Simulation summary

When Hf3ZrN2 (space group Amm2) is calculated with DFT-LDA, the density of states within about 0.4 eV of the Fermi level is 0.453 states/eV per atom. We ran GGA-PBEsol on zinc rhodate spinel (remark: doubtful) and found that its static dielectric constant is 12.7.